First-principles data

* BaCu3 [R-3m, #166]: SOGGA11 (remark: doubtful) average electron speed at the Fermi level 5.030 10⁵ m/s
* InBAl2Sb4 [I-4, #82]: GGA-PBEsol average volume per atom 27.1 Å3/atom
* Cd2Au3Si [R-3m]: GGA-PBEsol B_0 121 GPa
* Rb2NaLiZn2O4 [Cm, #8]: GGA-PBEsol B_0 43 GPa
* TiNb5Sb2 [P-4m2]: GGA-PBEsol B_0 177 GPa
* Ag2ZnHfTe4 [I-4]: SevenNet-l3i5 (machine-learned potential) C44 13.70 GPa, Hill-averaged Poisson ratio 0.386, isotropic aggregate V_P 2.895 km s⁻¹, aggregate shear-wave velocity V_S 1.249 km s⁻¹, Debye temperature (elastic) 130.6 K
* FeCo2Sb [I4/mmm, #139]: GGA-PBEsol (remark: without LO-TO splitting) ω_max(Γ) 240 cm^-1
* Pt4TeS3Se4 [Cm, #8]: HSE06+D3(BJ) (remark: doubtful: it relaxed to a cell whose proportions differ from the given one's by over 8%) calculated band gap 0.00 eV